When Ca$_4$Ag$_3$Ga in P4/mmm, no. 123 is calculated with r2SCAN, the volume-normalised absorption cross-section of a small spherical particle in water over 400–700 nm is 39 μm²/μm³ and the volume-normalised absorption cross-section of a small spherical particle in water over 700–1350 nm is 5.9 μm²/μm³.
When Mn$_6$AlP$_4$ in P$\bar{6}$m2, no. 187 is calculated with r2SCAN, the d$_{NN}$(Mn–P) is 2.27 Å and the d$_{NN}$(Al–P) is 2.70 Å.
We ran r2SCAN on Ba2Ag2Al in C2/c and found that its volume-normalised absorption cross-section of a small spherical particle in water over 400–700 nm is 31 μm²/μm³ and its volume-normalised absorption cross-section of a small spherical particle in water over 700–1350 nm is 4.9 μm²/μm³.
We ran r2SCAN+U on Ag$_3$MnF$_8$ in C222, no. 21 and found that its cell volume per atom is 16.7 Å3/atom.
We ran r2SCAN on Cs4AmO6 in R-3c and found that its site-projected magnetic moment of Am is 1.34 Bohr magnetons and its site-projected magnetic moment of O is -0.09 Bohr magnetons.
We ran r2SCAN+rVV10 on C14H13BrCl2N2O2PtS in P-1 and found that its cell volume per atom is 11.8 Å3/atom.
We ran r2SCAN on LiCe3Pu3S8 in R-3m and found that its hull distance is 59 meV atom⁻¹, its E$_{coh}$ is 5.30 eV atom⁻¹ and its mass density is 6.40 g/cm3.
When Sr$_6$BiO$_8$ in Fm$\bar{3}$m, no. 225 is calculated with r2SCAN, the net magnetic moment μ is 0.04 μ_B/atom.